* shorted MIM capacitor with a wurtzite Al$_{0.67}$Sc$_{0.33}$N(0001) dielectric and Mo(110) electrodes, 8 cation planes thick, ordered alloy with zigzag chains of the rarer cation, bcc Mo strained to fit the film, abrupt single-domain model, with 1/3 N added for each outermost cation at its top interface, polarized toward the top interface: HSE06 band edges on the r²SCAN+rVV10 line-up (remark: this method missed its lab check) E$_{C}$ − E$_{F}$ at the interface that the polarisation points away from 1.39 eV, conduction-band offset from the electrode Fermi level (P toward the interface) 1.91 eV, φ$_{Bp}$ at the interface where P points from the electrode into the film 2.88 eV, Φ$_{p}$ (P pointing toward the interface) 2.35 eV
* tetragonal KNbO$_{3}$(001) thin film (space group P4mm) with vanadium (001) top and bottom electrodes shorted together, 16 cation planes thick, ending in NbO2 below and KO above, bcc V strained to fit the film, abrupt single-domain model, polarized away from the top interface, reached by spontaneous reversal from the opposite polarity: spin-polarized r²SCAN+rVV10 on geometries relaxed without spin (remark: the same calculation in HSE06 missed its lab check; the electrode is strained by up to 5.8%; sensitive to the k-mesh; carriers spilled into the film in r2SCAN+rVV10, so barriers and fields reflect a pinned band edge, not the interface) E$_{C}$ − E$_{F}$ at the interface that the polarisation points away from -0.38 eV, conduction-band offset from the electrode Fermi level (P toward the interface) -0.23 eV, φ$_{Bp}$ at the interface where P points from the electrode into the film 2.36 eV, Φ$_{p}$ (P pointing toward the interface) 2.21 eV